At the r²SCAN level, Ni3Pd2Cu (110) (P4/mmm) shows a work function of 4.84 eV.

At the r²SCAN level, the (102) surface of CaMnFeNbN4 (P-421m) shows a work function of 3.88 eV.

According to PBEsol, Ti3BO (132) (Cmcm) has a work function of 3.62 eV.

At the r²SCAN level, Co7Ge3 (510) (C2/m) shows a work function of 4.68 eV.

According to r²SCAN, the (11-20) surface of Fe3Co4 (R-3) has a work function of 4.51 eV.

At the r²SCAN level, Sr2Tc3O8 (20-1) (Cmmm) shows a work function of 3.60 eV.

According to r²SCAN, HfW4C5 (01-15) (R-3m) has a work function of 4.55 eV.

According to r²SCAN, NiPd2 (101) (Pnma) has a work function of 4.80 eV.

At the r2SCAN+rVV10 level, Tb2SI2 (0001) (R-3m) shows a work function of 3.67 eV.

At the r²SCAN level, YMn3B2 (10-11) (P6/mmm) shows a work function of 3.96 eV.

According to r²SCAN, the (130) surface of Ti4N5 (I4/m) has a work function of 3.72 eV.

According to r²SCAN, the (016) surface of CoSi (P21/c) (no spin) has a work function of 4.88 eV. In the lab, CoSi (P213) shows a work function of 4.87 eV (polycrystal).

According to r²SCAN, LaCoNi4 (201) (Cmmm) has a work function of 3.60 eV.

According to PBEsol, the (10-17) surface of Nb2Mn3Be (R-3m) (no spin) has a work function of 4.13 eV.

At the r²SCAN level, CuV8O20 (001) (C2) shows a work function of 7.23 eV.

According to r²SCAN, Ta2Mn3Co (20-25) (R-3m) has a work function of 4.03 eV.